| Formula | Symmetry | Method | Calculated excess of the least direct gap over the band gap in TASK [eV] |
|---|---|---|---|
| La3RhO6 | R-3, rhombohedral | TASK | 0.02 |
| Ga2AlAsTe3 | Cm, monoclinic | TASK | 0.15 |
| Y3Si6N11 | P4bm | TASK | 0.11 |
| Sc3GaO6 | Ia-3 | TASK | 0.00 |
| SrLu2O4 | Cmcm, orthorhombic | TASK | 0.11 |
| TaReO6 | P21/m, monoclinic | TASK | 0.05 |
| Mg2ZnTe3 | Cc, monoclinic | TASK | 0.00 |
| scheelite-type BaMoO4 | - | TASK | 0.00 |
| SrGaAlSe4 | P4/nbm | TASK | 0.34 |
| Cu9Si2O8(NO3) | P1, triclinic | TASK | 0.16 |
| chalcopyrite BeSiN2 | - | TASK | 0.00 |
| BaLa2PdO5 | P4/mbm, tetragonal | TASK | 0.05 |
| Li2GeF6 | P321, trigonal | TASK | 0.00 |
| Ga3AlP4 | I-42m | TASK | 0.12 |
| Ag2MgSiTe4 | I-4, tetragonal | TASK | 0.04 |
| InAl2N3 | Cmc21, orthorhombic | TASK | 0.00 |
| rock-salt CaO | Fm-3m | TASK | 0.37 |
| Sr2ScGaO5 | Ima2, orthorhombic | TASK | 0.00 |